| Compound | Symmetry | System | Method | Remark | Result |
|---|---|---|---|---|---|
| As3In8P5 | P3m1, no. 156 | neutral interstitial indium (In_i), relative to the pure elements, supercell of 48 atoms | HSE06 | doubtful: it includes the strain energy of another functional's geometry | defect formation enthalpy ΔHf 2.97 eV |
| AsNi5 | C2/m, no. 12 | (110)-oriented surface, 12.2 Å slab | v2-sregTM | - | vacuum work function 5.01 eV |
| nickelous oxide | Fm-3m, no. 225 | substitutional hydrogen on the oxygen site (H_O), on 1 of 16 sublattice sites | r2SCAN | not the ground state | cell parameter a 4.176 Å; mean dopant-site bond length (CN = 6) 2.049 Å; volume change per atom -0.877 % |
| Hf5S6Se4 | C2/m, no. 12 | two-dimensional crystal, 2L | HISS | - | calculated minimum direct band gap 2.132 eV |
| As2PbSb2SnZn2 | C2, no. 5 | - | SevenNet-0 (machine-learned potential) | doubtful: it relaxed to a cell whose proportions differ from the given one's by over 8% | Debye characteristic temperature from elastic data 144.0 K |
| Co4TaW | P63mc, no. 186 | - | PBEsol | - | calculated band gap Eg 0.00 eV |
| Cu2S4SiSr | I-42m, no. 121 | - | PET-OMat-S (machine-learned potential) | - | modulus of rigidity (Hill average) 19.39 GPa; E_Hill 52.22 GPa; second-order elastic constant C11 103.1 GPa; second-order elastic constant C12 67.04 GPa; second-order elastic constant C13 51.75 GPa; second-order elastic constant C33 47.80 GPa |
| FePd2Zn | P4/mmm, no. 123 | (110)-oriented surface, 5.9 Å slab | PBEsol | - | E_surf 1.84 J/m2 |
| Hg3Mg6S5SeTe3 | P31m, no. 157 | - | HSE06 | - | mass density 4.649 g cm⁻³; average nearest-neighbor distance 2.556 Å; cell parameter a 7.359 Å; c-axis length 10.43 Å; average distance between Se and its 4 nearest neighbours 2.625 Å; average distance between S and its 4 nearest neighbours 2.519 Å |
| AlAs4Ga4Sb | R3m, no. 160 | (11-20)-oriented surface, 8.1 Å slab | PBEsol | - | E_surf 0.63 J/m2 |
| K2Rh2SeS3 | Cm | - | PBEsol | doubtful | direction-averaged optical dielectric constant 10.39; direction-averaged n(0) 3.223 |
| Ag2Cs2S3SeZr | P1, no. 1 | neutral zirconium antisite on the silver site (Zr_Ag) (site 2 of 2), 36-atom supercell | LDA | - | total spin magnetic moment of the cell 0.988 μB; maximum local spin moment 0.447 μB |
| PbZn2CdSSe3 | Pmm2 | - | HSE06 | - | calculated band gap Eg 1.61 eV |
| Ti2PtNiAl2 | P-6m2 | neutral Al-on-Pt antisite, 36-atom cell | PBEsol | - | density of states N(E) averaged over approximately EF ± 0.4 eV 0.749 states/eV per atom |
| Co4Pt5Ni4 | P-1 | - | SOGGA11 | - | density of states N(E) averaged over approximately EF ± 0.4 eV 1.291 states/eV per atom; spin polarization P close to the Fermi level -51.87 %; maximum local spin moment 1.801 μB |
| AuCsH3 | I4/mmm, no. 139 | (100)-oriented surface, 12.5 Å slab | PBEsol | - | E_surf 0.16 J/m2 |